At the LAK level, K4BeP2 (space group R-3m) shows a formation energy of -0.53 eV per atom.
At the HSEsol level, Cs2SiSe3 (space group C2/m) shows a formation energy of -1.13 eV per atom.
At the r2SCAN level, Cr2VO4(AsO4) (space group Amm2) shows a formation energy of -2.13 eV per atom.
At the r2SCAN level, Ba2BiAt (space group R-3m) shows a formation energy of -1.50 eV per atom.
According to r2SCAN, tetragonal As2 Ba3 F4 Ru2 (space group I4/mmm) has a formation energy of -2.66 eV per atom.
According to PBE, orthorhombic Cd1 Cs2 Te2 (space group Ibam) (spin-unpolarized) has a formation energy of -0.92 eV per atom.
At the r2SCAN level, Th3Be2Si2C (space group R-3m) shows a formation energy of -0.62 eV per atom.
According to r2SCAN, TiNiBe (space group Pnma) (no spin) has a formation energy of -0.36 eV per atom.
At the r2SCAN level, orthorhombic Au2 Ba1 Se4 Sn1 (space group I222) shows a formation energy of -0.83 eV per atom.
At the PBEsol level, trigonal Bi2 O3 (space group P-3m1) shows a formation energy of -1.19 eV per atom. Experimentally, Bi2 O3 (P21/c) has a formation enthalpy of -577 kJ/mol, or -1.196 eV/atom (298 K).
At the r²SCAN+rVV10 level, orthorhombic ordered Cs$_{0.5}$K$_{0.5}$CdF$_3$ (space group Pmc2$_1$) shows a formation energy of -2.74 eV per atom.
According to r2SCAN, tetragonal Eu1 La2 S4 (space group I-42d) has a formation energy of -2.51 eV per atom.